Sr4PSbICl (space group P-1), P-1 atomic arrangement by r2SCAN => electron effective mass 0.42 m_0
Cd5HgS3Te3 (space group Cm), (001) biaxial strain, ε = +1.6% by HLE17 => electron effective mass 0.14 m_0
Sr2AuSbO6 (space group C2/m), constrained to the Sr2AuBiO6 lattice by HSEsol => electron effective mass 2.77 m_0
Ca2HgO3 (space group P-3m1) by r2SCAN => electron effective mass 0.40 m_0
Sr2ZnPBi (space group P21/m) by r2SCAN => electron effective mass 0.53 m_0
CaPbMo2O8 (space group I-4) by PBEsol => electron effective mass 2.03 m_0
Ba2CaF6 (space group I4/mmm) by vdW-DF2 => electron effective mass 0.58 m_0
C10H15N3S8 (space group P1) by r²SCAN+D3(BJ) (remark: doubtful) => electron effective mass 3.11 m_0
C10H2F4O2Se (space group P-1) by LDA => electron effective mass 1.11 m_0
Zn2CdBe4STe6 (space group Cm) by PBEsol => electron effective mass 0.46 m_0
NaLaZr2O6 (space group R3), uniaxial [1-100] strain of -2.25% by PBEsol => electron effective mass 1.34 m_0
titanium orthosilicate (space group Cmmm) by r2SCAN => electron effective mass 0.92 m_0
Zn3PbHg2S6 (space group P1) by PBEsol => electron effective mass 0.25 m_0
CI2Se4 (space group Pna21), under 2 GPa by r²SCAN+D3(BJ) => electron effective mass 0.42 m_0
Ag4Bi3SbO4S4 (space group I4mm) by PBEsol => electron effective mass 0.24 m_0
Ba2InGaO5 (space group Cm), +1% biaxial strain in the (001) plane by SG4 => electron effective mass 0.32 m_0
C8H14O6Se2 (space group P-1) by PBEsol+D3 => electron effective mass 1.83 m_0
C12H12S4 (space group P21/c), under 6 GPa by LDA => electron effective mass 3.24 m_0
C16H4Br4N4 (space group P-1), (100) biaxial strain, ε = +1.2% by r²SCAN+D3(BJ) (remark: doubtful) => electron effective mass 2.70 m_0
CsCdCoH6 (space group P312), at 12 GPa by PBEsol => electron effective mass 0.86 m_0
C6H16Al2Cl4N2 (space group P-1), at 1.5 GPa by TASK => electron effective mass 0.89 m_0
CuFeBr2I2 (space group P1), +2% (001) biaxial strain, out-of-plane dimension fixed by HSE03 (remark: doubtful) => electron effective mass 8.08 m_0
Zn2WO4 (space group C2/c) by PBEsol => electron effective mass 0.66 m_0
BaSrCa2S8 (space group P422) by HSE06 (remark: doubtful: two programs disagree under PBEsol) => electron effective mass 0.55 m_0